Calculated properties

Ga<sub>3</sub>Zn<sub>2</sub>Ag<sub>3</sub> (P-1); DFT-r2SCAN; stiffness coefficient c<sub>24</sub> -19.5 GPa; stiffness coefficient c<sub>25</sub> -5.2 GPa; stiffness coefficient c<sub>26</sub> 18.1 GPa; stiffness coefficient c<sub>34</sub> -15.5 GPa; stiffness coefficient c<sub>35</sub> 16.2 GPa; stiffness coefficient c<sub>36</sub> 1.0 GPa
Ba3Zn3Ga (C2/m); DFT-r2SCAN; d<sub>NN</sub>(Zn–Ga) 2.62 Å; smallest zinc–zinc separation d<sub>min</sub> 2.71 Å; d<sub>NN</sub>(Ba–Zn) 3.34 Å